GGA-PBEsol run on AgPd2Ru (space group Fm-3m, cubic) finished: net magnetic moment = 0.65 μB/atom
DFT-LDA run on B2CoFe2Ni (space group Fmm2, orthorhombic) (remark: doubtful) finished: net magnetic moment = 0.58 μB/atom